DFT results

Compound & Symmetry & Case & Functional & Remark & Result \\
\hline
polar orthorhombic HfO2 & Pca2_1 & vacant O site, O site with Hf coordination number 4 and average bond distance 2.18 Å, supercell moment 1 μB for charge +1, 0 μB for charge 0, metastable atomic arrangement for charge +1 & DD-r2SCAN + one-dimensional multiphonon theory with HSE06 coupling & other routes probably dominate; depends on where the coupling is taken; such values missed their lab check badly, and real capture can be far faster & direct multiphonon-emission cross section for conduction-band electron capture at 300 K, q = +1 1.1e-19 cm² \\
4H-SiC & - & Mo dopant on a Si site, quasi-cubic Si site, spin moment 1 μB in charge state +1 and 2 μB in charge state 0 & HSE06 + one-dimensional multiphonon theory & from an extrapolated curve; other routes probably dominate; such values missed their lab check badly, and real capture can be far faster & hole capture cross section by direct multiphonon emission at 300 K for the defect in charge state 0 2.6e-19 cm²; hole capture cross section by direct multiphonon emission at 150 K for the defect in charge state 0 2.8e-19 cm²; hole capture cross section by direct multiphonon emission at 450 K for the defect in charge state 0 3.7e-19 cm²; hole capture coefficient Cp at 300 K by direct multiphonon capture, initial charge state 0 2.4e-12 cm³/s; Ea of the hole-capture cross-section σp(T) around 300 K (initial charge state q = 0) 0.01 eV \\